DFT results

## hydroxylated α-cristobalite SiO$_{2}$(101) (single silanols, 4.9 OH/nm²), O atom (in C2H6ClO3Si; bonded to O and Si) of the adsorbed product of the step O-SiMe2Cl* + O3 → O-SiMeCl(OOOMe)* (earlier: SiMe2Cl2 binds at O-H and loses Cl as HCl), coverage 0.61 × 10¹⁴ cm⁻²
r2SCAN+rVV10 results
remark: the product may have lower forms
internuclear distance of the oxygen-oxygen bond: 1.46 Å
O-Si bond distance: 1.68 Å
vertical offset Δz from the highest non-H atom of the pre-adsorption surface: 2.3 Å